Calculated properties

Within HSE06 on r²SCAN geometries, an added gallium atom in amorphous SiO2 of normal density made by bond switching (Fermi level at the middle of the band gap) (remark: not checked against measurements; the glass is a bond-switching model) is found to have a most stable charge state of 1 e.